{"formula": "NbSe2Br2", "sg": "C2/m, monoclinic", "case": "Te on the Se site (site 1 of 2), 1 in 20", "xc": "SevenNet-0+D3(BJ) (machine-learned potential)", "substitution energy [eV]": 0.38}
{"formula": "K4AuCuP2", "sg": "C2/m, monoclinic", "xc": "GGA-PBEsol", "formation energy [eV per atom]": -0.41}
{"formula": "AgGa7", "sg": "Fm-3m, cubic", "case": "neutral Ag-on-Ga antisite (next to 2 Ag and 10 Ga), 32-atom cell, Ga-rich", "xc": "GGA-PBEsol", "remark": "doubtful", "formation energy [eV]": -0.40}
{"formula": "CaCo4As2", "sg": "P42/mnm", "case": "(100) surface, 14.4 Å film", "xc": "HSE", "remark": "doubtful: it includes the strain energy of another functional's geometry", "surface energy [J/m²]": 0.94}